First-principles data

Compound  Space group  System  Functional  Result  measured
Ir-Zn-Sn compound Ir2Zn3Sn5  #147  -  DFT (r2SCAN)  mass per unit volume 9.19 g/cm^3; formation energy with respect to competing phases 40 meV per atom; cohesive energy (E_coh) 3.67 eV atom⁻¹; electronic DOS g(EF) 0.31 per eV per atom  -
AlGa2SbTe6  #1  -  r2SCAN+rVV10  mass per unit volume 5.39 g/cm^3; formation energy with respect to competing phases 26 meV per atom; cohesive energy (E_coh) 3.09 eV atom⁻¹  -
Zr-Mo-Ga compound ZrMoGa3  #12  -  DFT (r2SCAN)  mass per unit volume 7.99 g/cm^3; formation energy with respect to competing phases 40 meV per atom; cohesive energy (E_coh) 4.39 eV atom⁻¹; electronic DOS g(EF) 0.37 per eV per atom  -
magnesium tin selenide MgSnSe  #129  -  r2SCAN+rVV10  mass per unit volume 5.16 g/cm^3; formation energy with respect to competing phases 72 meV per atom; cohesive energy (E_coh) 3.57 eV atom⁻¹; electronic DOS g(EF) 0.16 per eV per atom  -
bismuth iron indium telluride BiFeInTe4  #129  -  r2SCAN+rVV10  mass per unit volume 6.76 g/cm^3; formation energy with respect to competing phases 134 meV per atom; cohesive energy (E_coh) 3.02 eV atom⁻¹; electronic DOS g(EF) 0.42 per eV per atom  -
In2O3Si  #62  -  DFT (r2SCAN)  mass per unit volume 4.25 g/cm^3; formation energy with respect to competing phases 67 meV per atom; cohesive energy (E_coh) 4.97 eV atom⁻¹; electronic DOS g(EF) 0.07 per eV per atom  -
indium iridium oxide In2IrO5  #2  -  DFT (r2SCAN)  mass per unit volume 8.31 g/cm^3; formation energy with respect to competing phases 177 meV per atom; cohesive energy (E_coh) 4.60 eV atom⁻¹  -
cobalt scandium zirconium oxide CoScZrO5  #2  -  r2SCAN+U  mass per unit volume 5.34 g/cm^3; formation energy with respect to competing phases 24 meV per atom  -
strontium iron copper arsenide SrFeCuAs2  #156  -  DFT (r2SCAN)  mass per unit volume 5.64 g/cm^3; formation energy with respect to competing phases 77 meV per atom; cohesive energy (E_coh) 3.79 eV atom⁻¹; electronic DOS g(EF) 0.20 per eV per atom  -
scandium germanide Sc3Ge  #63  -  DFT (r2SCAN)  mass per unit volume 3.88 g/cm^3; cohesive energy (E_coh) 4.55 eV atom⁻¹; electronic DOS g(EF) 0.549 per eV per atom  -
bismuth gallium tin telluride Bi2GaSnTe6  #164  -  r2SCAN+rVV10  mass per unit volume 6.86 g/cm^3; formation energy with respect to competing phases 42 meV per atom; cohesive energy (E_coh) 2.91 eV atom⁻¹  -
As2BiGeIn3Sn  #160  -  DFT (r2SCAN)  mass per unit volume 6.00 g/cm^3; formation energy with respect to competing phases 57 meV per atom; cohesive energy (E_coh) 2.95 eV atom⁻¹; electronic DOS g(EF) 0.08 per eV per atom  -
nickel titanium telluride Ni3TiTe5  #194  -  r2SCAN+rVV10  mass per unit volume 6.79 g/cm^3; formation energy with respect to competing phases 276 meV per atom; cohesive energy (E_coh) 3.73 eV atom⁻¹; electronic DOS g(EF) 0.64 per eV per atom  -
gallium titanium oxide Ga3TiO6  #2  -  r2SCAN+U  mass per unit volume 5.38 g/cm^3; formation energy with respect to competing phases 27 meV per atom  -
NiSb2  Pa-3  no spin  r2SCAN+rVV10  mass per unit volume 8.24 g/cm^3; cohesive energy (E_coh) 3.67 eV atom⁻¹; electronic DOS g(EF) 0.292 per eV per atom  NiSb2 (marcasite, Pnnm): density = 8.01 g/cm³ (298 K)
zinc manganese tin oxide Zn2MnSnO6  #166  -  r2SCAN+U+rVV10  mass per unit volume 5.73 g/cm^3; formation energy with respect to competing phases 251 meV per atom; electronic DOS g(EF) 0.30 per eV per atom  -
AlCrFO4  #92  -  r2SCAN+rVV10  mass per unit volume 2.85 g/cm^3; formation energy with respect to competing phases -16 meV per atom; cohesive energy (E_coh) 5.36 eV atom⁻¹  -
rubidium cerium mercury oxide RbCeHgO3  #65  -  DFT (r2SCAN)  mass per unit volume 5.82 g/cm^3; formation energy with respect to competing phases 134 meV per atom; cohesive energy (E_coh) 4.49 eV atom⁻¹  -
GeO6RuTi  #7  -  DFT (r2SCAN)  mass per unit volume 5.83 g/cm^3; formation energy with respect to competing phases 17 meV per atom; cohesive energy (E_coh) 5.64 eV atom⁻¹  -
Co2CuGe3  P21/c  -  DFT (r2SCAN)  mass per unit volume 8.00 g/cm^3; formation energy with respect to competing phases 64 meV per atom; cohesive energy (E_coh) 4.17 eV atom⁻¹; electronic DOS g(EF) 0.15 per eV per atom  -
La-Ni-Ru compound La12Ni6Ru  #204  -  DFT (r2SCAN)  mass per unit volume 7.09 g/cm^3; formation energy with respect to competing phases 67 meV per atom; cohesive energy (E_coh) 4.46 eV atom⁻¹; electronic DOS g(EF) 0.72 per eV per atom  -
LiNbO3-type manganese metastannate  -  -  r2SCAN+U  mass per unit volume 6.23 g/cm^3; formation energy with respect to competing phases 14 meV per atom  -
NbPTe3Se  Cmmm  -  r2SCAN+rVV10  mass per unit volume 6.59 g/cm^3; formation energy with respect to competing phases 173 meV per atom; cohesive energy (E_coh) 3.70 eV atom⁻¹; electronic DOS g(EF) 0.42 per eV per atom  -
Y2MnBBi  Cmm2  -  r2SCAN+rVV10  mass per unit volume 6.96 g/cm^3; formation energy with respect to competing phases 83 meV per atom; cohesive energy (E_coh) 4.81 eV atom⁻¹; electronic DOS g(EF) 0.42 per eV per atom  -
titanium tin fluoride TiSnF6  #148  -  r2SCAN+U  mass per unit volume 3.68 g/cm^3; formation energy with respect to competing phases 40 meV per atom  -
Na2W4O13  P-1  -  DFT (r2SCAN)  mass per unit volume 6.25 g/cm^3; formation energy with respect to competing phases 86 meV per atom; cohesive energy (E_coh) 5.97 eV atom⁻¹  -
palladium ruthenium oxide PdRu2O4  #31  -  DFT (r2SCAN)  mass per unit volume 7.44 g/cm^3; formation energy with respect to competing phases 232 meV per atom; cohesive energy (E_coh) 4.80 eV atom⁻¹; electronic DOS g(EF) 0.44 per eV per atom  -
V5S8  C2/m  -  DFT (r2SCAN)  mass per unit volume 3.76 g/cm^3; formation energy with respect to competing phases -21 meV per atom; cohesive energy (E_coh) 4.81 eV atom⁻¹  density = 3.9 g/cm³ (single crystal, F2/m setting, measured density)
platinum gold zirconium oxide PtAu2ZrO5  #5  -  DFT (r2SCAN)  mass per unit volume 9.48 g/cm^3; formation energy with respect to competing phases 148 meV per atom; cohesive energy (E_coh) 4.94 eV atom⁻¹  -
copper nickel platinum oxide CuNi2PtO5  #11  -  r2SCAN+U  mass per unit volume 7.95 g/cm^3; formation energy with respect to competing phases 136 meV per atom  -
thallium gallium antimonide Tl3GaSb4  #217  -  r2SCAN+rVV10  mass per unit volume 8.75 g/cm^3; formation energy with respect to competing phases 222 meV per atom; cohesive energy (E_coh) 2.51 eV atom⁻¹; electronic DOS g(EF) 0.53 per eV per atom  -
GePb3Sn2Te6  #164  -  r2SCAN+rVV10  mass per unit volume 7.35 g/cm^3; formation energy with respect to competing phases 22 meV per atom; cohesive energy (E_coh) 3.27 eV atom⁻¹  -